DFT (r2SCAN) gives interstitial O in a stack of amorphous HfO2 sandwiched between TaN(001) electrodes (electrode side of interface 1, 3.3 Å from the interface, 8.0×10¹³ /cm²) (remark: one site in one model) a length of the O atom's shortest bond, to Ta of 1.99 Å and a Bader charge of the O atom of -1.28 e.
hybrid DFT (HSE06) gives Nb on Mo's site beside O on S's site in free-standing monolayer 2H-MoS2 (remark: such sites, shapes and spins missed their lab check) a distance from the O atom to its nearest neighbour, Mo (charge -1) of 2.04 Å and a Bader charge of the O atom (charge -1) of -1.12 e.
rev-vdW-DF2//r2SCAN+rVV10 predicts that H2 adsorbed on a full inhibitor layer of acetylacetone (enol) (bound by Hacac → C5H7O2* + ½ H2; 3.3 per nm²) on bare (110) face of molybdenum (slab cell with a surface area of 1.54 nm²) (remark: r2SCAN+rVV10 missed its lab check on layers' densities and losses) has a molecular adsorption energy (negative if bound) of -0.06 eV.
RPBE gives H2O adsorbed on the bare (110) facet of Nb (not dissociated, surface concentration 0.81E14 cm-2) (remark: the same calculation in r2SCAN+rVV10 missed its lab check; at best metastable, as a reacted form is lower in r2SCAN+rVV10) an adsorption energy (negative if bound) of -0.27 eV.
ωB97M-V without VV10//ωB97X-D3(BJ) predicts that gaseous SiMe2F2 (name: difluorodimethylsilane) (remark: not checked against measurements) has a mean static electronic polarizability of 7.29 Å³.
HSE06 on r2SCAN geometries gives an O atom (bonded to 1 In and 2 Ga; 3.09 Å from the defect) at interstitial H (charge +1; as a hydroxyl; nearest metals In at 2.6 Å, Zn at 2.7 Å, Zn at 2.7 Å, Zn at 2.7 Å and Ga at 3.3 Å) in amorphous InGaZnO4 of low density (5.24 g/cm³) (remark: such values missed their lab check; a learned potential made the glass) a quadrupole coupling C_Q of ¹⁷O of 5.65 MHz.
HSE06 band edges on the r2SCAN+rVV10 line-up predicts that the CoAl(110)/w-AlN(0001)/CoAl(110) heterostructure under short-circuit boundary conditions (single-domain film of 8 cation layers, abrupt interfaces, CsCl-type CoAl coherently strained to the film) (remark: this method missed its lab check) has an electron barrier (interface that the polarization points away from) of 2.61 eV, an electron barrier (interface that the polarization points toward) of 3.16 eV, a hole barrier (interface that the polarization points away from) of 3.07 eV and a hole barrier (interface that the polarization points toward) of 2.52 eV.
ωB97M-V//ωB97X-D3(BJ) predicts that the gas-phase dissociative ionization e⁻ + HfO2 → HfO⁺ + O + 2 e⁻ (remark: not checked against measurements) has a thermochemical threshold energy at 0 K of 13.26 eV.
r2SCAN+rVV10 gives perovskite SrTiO3:La,Al (1 La_Sr + 1 Al_Ti per 8 f.u.) (one SQS supercell relaxed to zero stress, P1 symmetry, pseudocubic a ≤ b ≤ c) (remark: this method missed its lab check; the cell is polar, so this may be a frozen ferroelectric's response; omits the quantum motion that keeps real SrTiO3 non-polar) a soft-mode frequency along a of 67 cm-1, a soft-mode frequency along b of 67 cm-1, a soft-mode frequency along c of 67 cm-1, a soft-mode share of the ionic permittivity along a of 0.10, a soft-mode share of the ionic permittivity along b of 0.40 and a soft-mode share of the ionic permittivity along c of 0.48.
r2SCAN+rVV10 predicts that initially clean m-ZrO2(-111) with an adsorbed HF density of 3.0 × 10¹⁴ cm⁻² (A = 1.33 nm² per surface cell) (remark: a rebuilt layer, which a real surface needn't reach) has a number of broken back bonds in the cell of 2.
ωB97M-V//ωB97X-D3(BJ) gives the gas-phase dissociation ZnCl(OtBu)⁻ → Zn(OtBu) + Cl⁻ (remark: not checked against measurements) a dissociation energy at 0 K of 1.71 eV.
scalar-relativistic r2SCAN predicts that an isolated Ca⁰–Pb⁰ atom pair (energetically most favorable electronic state identified) has an energy of the next electron configuration found above the lowest (0.45 Å apart) of 0.99 eV, an energy of the next electron configuration found above the lowest (0.6 Å apart) of 0.03 eV, an energy of the next electron configuration found above the lowest (0.8 Å apart) of 0.77 eV, an energy of the next electron configuration found above the lowest (0.9 Å apart) of 0.40 eV, an energy of the next electron configuration found above the lowest (1.1 Å apart) of 0.11 eV and an energy of the next electron configuration found above the lowest (1.2 Å apart) of 0.43 eV.